DD-r2SCAN predicts that Al on Mg's site next to N on O's site in MgO (space group Fm-3m) (in its lowest form at each charge) (remark: the supercell may bias an open shell's anisotropy; not checked against measurements) has a lowest principal value of the elastic dipole (positive if it expands the crystal) (charge +1, Fermi level at the valence band top) of -3.6 eV, a middle principal value of the elastic dipole (positive if it expands the crystal) (charge +1, Fermi level at the valence band top) of -1.0 eV and a highest principal value of the elastic dipole (positive if it expands the crystal) (charge +1, Fermi level at the valence band top) of 2.6 eV.